DFT results

Task: estimate the PBE result for GeO6Te2 (P21, #4).
Answer: formation energy per atom -1.16 eV per atom

Q: What does r2SCAN+U give for I6MnTh (R-3, #148)?
A: The calculated band gap E_g is 2.71 eV.

Task: estimate the r2SCAN result for Al8Fe4Hf (I4/mmm, #139).
Answer: density 5.64 g/cm3, E_hull (compound itself excluded from the hull) -38 meV atom⁻¹, cohesive energy per atom 4.49 eV per atom and density of states at the Fermi level 0.41 per eV per atom

Task: estimate the r2SCAN+U result for O11Si2V4 (P1, #1).
Answer: E(lowest non-FM order) − E(FM) -1 meV per magnetic atom